Computed values

- PbGe7SeTe7 [Cm, no. 8], -4.5% [100] uniaxial strain: HSE06 calculated band gap 0.71 eV
- ZrSn2 [I41/amd]: PBEsol volume 22.7 Å³/atom